Crystal & Space group & Functional & Formation energy [eV per atom] \\
\hline
Rb3NaAu4 & I-4m2 & r2SCAN & -0.23 \\